DFT results

- In3GaS4Te2 (Cm): EV93 density of electronic states g(E) within roughly 0.4 eV on either side of the Fermi level 0.059 states/eV per atom
- TiNbZn2 (P4/mmm), neutral vacancy on the Ti sublattice (V(Ti)), 32-atom cell: PBEsol density of electronic states g(E) within roughly 0.4 eV on either side of the Fermi level 0.778 states/eV per atom
- ordered InP0.875As0.125 (Pmmm), neutral vacancy on the In sublattice (V(In)) (site 3 of 4), 32-atom cell: LDA density of electronic states g(E) within roughly 0.4 eV on either side of the Fermi level 0.538 states/eV per atom
- Ge6Si5C (Pmm2): r²SCAN+SOC density of electronic states g(E) within roughly 0.4 eV on either side of the Fermi level 0.063 states/eV per atom